We ran PBEsol ΔSCF on r²SCAN+rVV10 geometries on a Cl atom (bonded to P; one of 3 alike) of intact adsorbed PCl3 on Ru(0001), with a quarter layer of O in hcp hollows (2×2) (coverage 0.99 per nm²) (remark: not checked against measurements; at best metastable, as a reacted form is lower) and found that its ΔBE(Cl 2p3/2) vs. Cl bonded to P in PCl3(g) (adsorbate-free surface work function Φ added) is -2.07 eV.

When Sb on Sn's site next to Zn on Sn's site in rutile SnO2 [P42/mnm] (charge 0, spin 1/2, about Cs symmetry, nucleus: Sn with 6 O at 2.06 to 2.08 Å, 4.8 Å from the atom with the most spin, mean of 2 alike) is calculated with DD-PBE0 on HSE06 geometries, the net unpaired spin inside the atomic Voronoi polyhedron is 0.000 electrons.

When the reaction CH3CH2I* → C2H5* + I* on Ir(111) precovered with 2.9 PF3 per nm² (1.03 nm² cell) is calculated with rev-vdW-DF2, the transition-state C–I bond length for the bond being broken is 2.88 Å, the absolute value of the transition-state imaginary frequency, frozen slab is 125 cm^-1, the transition-state net Bader charge of the adsorbate is 0.26 e and the zero-point energy contribution to the forward activation barrier is -0.08 eV.

When a Ga atom (bonded to 5 O; 3.33 Å from the defect) at an O vacancy (charge 0; the missing O was bonded to 2 Ga and 1 Zn; nearest metals Ga at 1.4 Å, Zn at 1.8 Å, Ga at 2.0 Å, Zn at 3.1 Å and Zn at 3.2 Å) in a-GaZnO (Ga:Zn = 1:1) is calculated with r2SCAN (remark: such values missed their lab check; a learned potential made the glass), the ⁷¹Ga NMR quadrupolar coupling parameter C_Q is -21.7 MHz and the quadrupolar asymmetry is 0.53.

We ran r²SCAN+rVV10 on a single cobalt adatom on Ta(110) whose surface layer is a quarter Ru (remark: the added element's arrangement is assumed) and found that its nearest-neighbor Ru distance at the lowest-energy site is 2.42 Å, its height above the topmost atom of the clean surface at the most stable adsorption site is 1.56 Å, its Bader charge in the most favourable adsorption site is -0.37 e and its abs(μ_spin) on the adatom (Hirshfeld, lowest site) is 1.91 μ_B.

We ran LAK on r²SCAN geometries on an O atom (neighbours In at 2.09 Å (which has 6 O), In at 2.11 Å (3 O), In at 2.12 Å (5 O); 3.29 Å from the defect) at an O vacancy holding one H (charge 0; as H on metal; the missing O was bonded to 1 In and 2 Zn; nearest metals Zn at 1.6 Å, Zn at 2.0 Å, In at 2.1 Å, Zn at 3.8 Å and In at 4.0 Å) in amorphous InGaZnO4 of low density (5.24 g/cm³) (remark: a learned potential made the glass; it may ionize in a larger cell; this form is never the stable one in HSE06) and found that its s-like net spin within the atom's PAW radius is 0.010 electrons and its p contribution to the atom's net spin in its projector augmented-wave (PAW) sphere is 0.052 electrons.

We ran harmonic transition-state theory on r²SCAN+rVV10//rev-vdW-DF2 on the ScSi(010) surface reaction cyclo[C(CH3)(SiI)CHCHCHCH](ad) → cyclo[C(CH3)(Si)CHCHCHCH](ad) + I(ad) (Sc/Si-terminated, axis convention c < a < b) (remark: the same calculation in rev-vdW-DF2 missed its lab check on barriers) and found that its log10(k_f/s⁻¹) at 200 °C is 12.1, its log10(k_f/s⁻¹) at 300 °C is 12.2, its log10(k_f/s⁻¹) at 400 °C is 12.3 and its log10 of the reverse rate constant in s⁻¹ at 300 °C, per site at unit coverages is -11.6.

We ran PBE0-D3(BJ) on r²SCAN+rVV10 geometries on the reaction Zn-O + H2O → Zn-OH + H-O of one molecule with one Zn-O bond in glassy ZnSnO3 (reaction at one typical 1.99 Å bond, where the attacked Zn has 4 O ligands and the departing O binds 4 Zn at 90°, 109° and 113° to that bond) (remark: the same calculation in r2SCAN+rVV10 missed its lab check on reaction energies; a learned potential made the glass; other bonds change too; the search is unsure in glasses with a metal; the energy may include a settling of the glass; the search may have missed a lower form) and found that its energy of reaction from the separated gas molecule and glass, negative when energetically favored is 1.43 eV.

We ran r2SCAN on a Ga atom (bonded to 5 O; to 4 O without the defect; 2.41 Å from the defect) at interstitial H (charge -1; as a hydroxyl; nearest metals Ga at 2.4 Å, Zn at 2.5 Å, Zn at 3.1 Å, Ga at 3.1 Å and Zn at 3.2 Å) in a-GaZnO (Ga:Zn = 2:1) (remark: such values missed their lab check; a learned potential made the glass; it may ionize in a larger cell; metals trap two of the electrons) and found that its ⁷¹Ga NMR quadrupolar coupling parameter C_Q is 14.3 MHz and its quadrupolar asymmetry is 0.69.

We ran rev-vdW-DF2//r²SCAN+rVV10 on the reaction O-AlMeCl* + H → O-AlMe* + HCl (ligand's removal by a hydrogen atom; following O-H* + AlMe2Cl → O-AlMeCl* + CH4; the grafted Al is bonded to one O and one OH of the surface) on (101) face of α-cristobalite (SiO2) bearing 4.9 single silanols (≡Si–OH) per square nanometre (computational cell spanning 1.63 nm^2) (remark: not checked against measurements) and found that its forward barrier from the adsorbed state is 0.82 eV, its TS energy relative to isolated reactants is 0.73 eV, its reverse activation energy relative to the adsorbed products is 0.23 eV and its effective activation barrier E_eff (maximum height of any state above any preceding state, desorption included) is 0.87 eV.

When an ordered monolayer of the amine C10H6F17N (R-NH2 → RNH2*, R = 1H,1H,2H,2H-perfluorodecyl) on bare (111)-oriented platinum surface (molecular coverage 3.75 nm⁻², 1 per periodic cell) is calculated with rev-vdW-DF2 (remark: not checked against measurements), the grafting energy per molecule from the vapour onto the ungrafted surface (favourable when negative) is -1.73 eV, the areal reaction energy ΔE/A (uncoated surface and gas as reference, ΔE < 0 favorable) is -6.5 eV/nm² and the work function Φ of the uncoated substrate is 5.97 eV.

When an ordered monolayer of the carboxylic acid C11H5F17O2 (R-COOH → RCOO* + ½ H2, R = 1H,1H,2H,2H-perfluorodecyl) on bare CoSi2(111), ending in a Si-Co-Si trilayer (2.73 molecules per nm², 1 per cell) is calculated with optB88-vdW on rev-vdW-DF2 geometries (remark: not checked against measurements), the grafting energy per molecule from the vapour onto the ungrafted surface (favourable when negative) is -1.93 eV.

We ran rev-vdW-DF2 on r²SCAN+rVV10 geometries on one He atom in non-crystalline SiOₓ of composition x = 1.75 (Si40O70 cell) (most stable location in one simulation box, center-to-nearest-atom distance in undisturbed glass: 3.08 Å, shortest contact: He···O 3.10 Å) (remark: not checked against measurements; the glass is a bond-switching model) and found that its energy of solution from the gas phase (negative if energetically favourable) is -0.06 eV.

When a pair made of a gallium substitutional on aluminum and a calcium substitutional on aluminum in 2H-AlN (charge +1, spin 1, about C1 symmetry, nucleus: Al with 4 N at 1.85 to 1.91 Å, 3.93 Å from the atom with the most spin) is calculated with PBEsol on HSE06 geometries (remark: the isotropic part lacks core polarization), the isotropic ²⁷Al HFCC is -9.56 MHz and the ²⁷Al dipolar hyperfine coupling b (A_∥ = a_iso + 2b) is 0.21 MHz.

We ran LAK on r²SCAN geometries on an O atom (bonded to 1 In and 3 Zn; 3.08 Å from the defect) at an O vacancy holding one H (charge +1; as H on metal; the missing O was bonded to 1 In and 3 Zn; nearest metals Zn at 2.0 Å, Zn at 2.1 Å, In at 2.4 Å, Zn at 2.8 Å and Zn at 3.4 Å) in a-InZnO (In:Zn = 1:3) (remark: such values missed their lab check; a learned potential made the glass) and found that its oxygen-17 quadrupolar coupling C_Q is 2.80 MHz.

We ran BEEF-vdW on rev-vdW-DF2 geometries on an ordered monolayer of the sulfonic acid C12H26O3S (R-SO3H → RSO3* + H*, R = dodecyl, H* on a surface anion) on clean rutile GeO2 (110) surface (molecular coverage 3.74 nm⁻², 2 per periodic cell) (remark: this kind of calculation missed its lab check; sensitive to the slab's thickness; such changes were mostly too negative) and found that its Φ_coated − Φ_uncoated (step in E_vac at zero band bending) is -1.90 eV.

We ran RPBE//rev-vdW-DF2 on the loss of one H atom from adsorbed N2H4 to the Mo(110) surface, leaving NH2NH* and H*, at a CH2CHCHCH2 precoverage of 1.8 per nm² (periodic surface cell of 1.12 square nanometres) (remark: the layer has a lower arrangement that the search missed; any barrier to entering the layer is left out) and found that its transition-state energy relative to the gas-phase reactant is 0.06 eV.

When the reaction Si-O + HBr → Si-Br + H-O of one molecule with one Si-O bond in organosilicate glass (SiCOH) with one methyl group to three Si (modelled as Si30C10O55H30) (at one 1.65 Å bond picked for a low transition state, with the attacked Si bonded to 3 O and 1 C, and the leaving O to 2 Si at an angle of 122° to the bond) is calculated with transition-state theory on r²SCAN+rVV10 (remark: not checked against measurements; the glass is a bond-switching model; rough, as the saddle's unstable mode wasn't resolved; no tunnelling or back reaction), the log10 of the frequency factor in s⁻¹ at 25 °C, zero-point term included is 10.5, the log10 of the rate constant in s⁻¹ from the pre-reaction complex at 400 °C is 2.4, the lg r at 400 °C (reaction frequency r per bond in s⁻¹, gas uptake equilibrated at 1 bar) is -1.4, the log10 of the frequency factor in s⁻¹ at 400 °C, zero-point term included is 11.2, the log10 of the rate constant in s⁻¹ from the pre-reaction complex at 900 °C is 6.3 and the lg r at 900 °C (reaction frequency r per bond in s⁻¹, gas uptake equilibrated at 1 bar) is 1.5.

We ran r²SCAN+rVV10 on antipolar orthorhombic (Pbca) Hf0.5Zr0.5O2 with Sr on 6.25% of the cation sites and W on 6.25% of the cation sites (stress-free, one quasi-random Hf14Zr14Sr2W2O64 cell) and found that its W effective coordination number is 6.6, its average length of bonds to W is 1.982 Å, its O effective coordination number is 3.3 and its average length of bonds to O is 2.125 Å.

When the reaction Ni(tmeda)Cl2* → Ni(CH3N(CH2)CH2CH2N(CH3)CH3)Cl2* + H* on Ni/Si-terminated NiSi(111) precovered with 2.6 H per nm² (1.54 nm² cell, tmeda: tetramethylethylenediamine) is calculated with harmonic transition-state theory on r²SCAN+rVV10//rev-vdW-DF2 (remark: the same calculation in rev-vdW-DF2 missed its lab check on clean surfaces' barriers; only an estimate, as no saddle converged; may be too fast, as any rise to the separated fragments isn't counted; may be bound too weakly, as this method favours another spin), the log10 of the reactive uptake coefficient at 300 °C, excluding site blocking by the layer is -10.5.

We ran RPBE//rev-vdW-DF2 on Al(acac)Cl2 adsorbed on Al-terminated NiAl(100) (acac: acetylacetonate) (remark: the same calculation in rev-vdW-DF2 missed its lab check; an adsorbate has partly split) and found that its energy of adsorption (negative = exothermic) is -1.57 eV and its ΔE_f (vs. Al(s), CH4(g), H2O(g), HCl(g), H2(g)) is 0.67 eV.

We ran r²SCAN on r²SCAN+rVV10 geometries on an O atom (bonded to O, and to Hf of the surface) of intact adsorbed O3 on fluorinated (-111) face of monoclinic-phase HfO2 carrying 18.3 fluorine atoms per square nanometer (adsorbed at an areal density of 0.76/nm²) (remark: the surface is metastable, as it has a lower form; less sure, as electrons probably drifted into a level that the hole pulls down) and found that its final-state partial charge on O from Bader analysis, including the charge of the core hole is -0.12 e and its number of electrons gained by the adsorbate on core-hole formation from Bader analysis, which overestimates the charge transfer is 0.59.

We ran r2SCAN on a free-standing wire, 0.61 nm across and running along [10-10], of Ni2Al3 [P-3m1, no. 164] (Al9Ni6 per period, 15 atoms in total) (remark: not checked against measurements) and found that its per-atom excess energy E_exc vs. bulk (0 K) is 1.172 eV atom⁻¹ and its excess energy normalized by the nominal surface area at 0 K is 2.12 J m⁻².

When a pair made of a tantalum substitutional on hafnium and an aluminum substitutional on hafnium in ordered Hf0.5Zr0.5O2 [Pc, no. 7] (polar orthorhombic phase, Hf and Zr in alternate (001) planes, charge -1, spin 1/2, about C1 symmetry, nucleus: Hf with 7 O at 2.04 to 2.26 Å, 3.78 Å from the atom with the most spin) is calculated with r²SCAN on HSE06 geometries (remark: hardly checked against measurements for such a metal; the isotropic part lacks core polarization), the isotropic component of the ¹⁷⁷Hf hyperfine tensor is 2.18 MHz and the dipolar ¹⁷⁷Hf hyperfine coupling constant T (A∥ = a_iso + 2T) is 0.41 MHz.